formula; system; method; remark; ²⁷Al isotropic hyperfine coupling constant [MHz]; ²⁷Al anisotropic hyperfine constant b (A∥ = a + 2b) [MHz]
α-alumina; (Mg(Al)–C(O)) defect complex, charge -1, spin 1, about C1 symmetry, nucleus: Al with 5 O at 1.87 to 2.01 Å and 1 C at 1.90 Å, 1.9 Å from the atom with the most spin; r²SCAN on HSE06 geometries; the isotropic part lacks core polarization; -31.7; 1.17
aluminum nitride (AlN); (Zn(Al)–Hf(Al)) defect complex, charge -1, spin 1/2, about Cs symmetry, nucleus: Al with 4 N at 1.87 to 1.91 Å, 3.26 Å from the atom with the most spin; r²SCAN on HSE06 geometries; the isotropic part lacks core polarization; 37.8; 1.82